1. (2×1)-reconstructed Ge(100) carrying one Cl on every dimer atom, etch step (*Ge)GeCl3 + Cl(g) → *Ge• + GeCl4(g) (Cl• breaking the last Ge-Ge back bond; once the site has reacted with 2 Cl2), 1.28 nm² surface cell: transition-state theory on HSE06-D3(BJ)//r2SCAN+rVV10 (remark: this method missed its lab check on barriers; includes the strain of a crowded layer; semilocal DFT tends to lower or remove radicals' barriers; without the halogen atom's spin-orbit coupling) log10 of the pseudo-first-order rate constant in s⁻¹ per free site, from the gas at 1 Torr and 25 °C 1.2, log10 of the pseudo-first-order rate constant in s⁻¹ per free site, from the gas at 1 Torr and 250 °C 2.4, log10 of the pseudo-first-order rate constant in s⁻¹ per free site, from the gas at 1 Torr and 600 °C 3.2
2. SiO$_2$(101) surface (α-cristobalite) bearing 4.9 OH/nm² as single silanols, reaction O-Hf(C5H5)(NMe2)2* + H2S → O-Hf(C5H5)(NMe2)(SH)* + HNMe2 (co-reactant's ligand exchange; following O-H* + HfCp(NMe2)3 → O-Hf(C5H5)(NMe2)2* + HNMe2; the grafted Hf is bonded to one O of the surface), 1.63 nm² surface cell: transition-state theory on rev-vdW-DF2//r2SCAN+rVV10 (remark: r2SCAN+rVV10 missed its lab check on barriers; a lower path may exist) lg(r/s⁻¹) per free surface site, gas → TS, 1 Torr, 100 °C -1.1, lg(r/s⁻¹) per free surface site, gas → TS, 1 Torr, 200 °C -0.3, lg(r/s⁻¹) per free surface site, gas → TS, 1 Torr, 300 °C 0.3, lg(r/s⁻¹) per free surface site, gas → TS, 1 Torr, 400 °C 0.7, log k (base 10, s⁻¹) referenced to the adsorbed state, T = 100 °C 4.3, log k (base 10, s⁻¹) referenced to the adsorbed state, T = 200 °C 6.1
3. H-covered Si(111) with one adatom bound to each topmost Si, etch step (*Si)GeHF2 + HF(g) → *SiH + GeHF3(g) (HF breaking the last Ge-Si back bond), 1.15 nm² surface cell: transition-state theory on HSE06-D3(BJ)//r2SCAN+rVV10 with a CCSD(T) cluster correction (remark: r2SCAN+rVV10 missed its lab check on barriers) common logarithm of the rate in s⁻¹ per empty site for crossing the barrier from the gas at 1 Torr and 25 °C -28.9, common logarithm of the rate in s⁻¹ per empty site for crossing the barrier from the gas at 1 Torr and 250 °C -15.4, common logarithm of the rate in s⁻¹ per empty site for crossing the barrier from the gas at 1 Torr and 600 °C -8.2, decadic logarithm of the barrier-crossing rate constant in s⁻¹ from the adsorbed state at 25 °C -23.8, decadic logarithm of the barrier-crossing rate constant in s⁻¹ from the adsorbed state at 250 °C -8.5, decadic logarithm of the barrier-crossing rate constant in s⁻¹ from the adsorbed state at 600 °C -0.4
4. clean Ge(001)-(2×1) surface with Si as the topmost atomic layer, reaction SiH2Cl2(g) → SiHCl2* + H* (dissociative adsorption) at the two atoms of one dimer (bare Si and bare Si), 2.56 nm² surface cell: transition-state theory on rev-vdW-DF2//r2SCAN+rVV10 (remark: r2SCAN+rVV10 missed its lab check on barriers) lg(r/s⁻¹) per free surface site, gas → TS, 1 Torr, 300 °C 1.8, lg(r/s⁻¹) per free surface site, gas → TS, 1 Torr, 400 °C 1.7, lg(r/s⁻¹) per free surface site, gas → TS, 1 Torr, 500 °C 1.7, log k (base 10, s⁻¹) referenced to the adsorbed state, T = 300 °C 10.3, log k (base 10, s⁻¹) referenced to the adsorbed state, T = 400 °C 10.6, log k (base 10, s⁻¹) referenced to the adsorbed state, T = 500 °C 10.8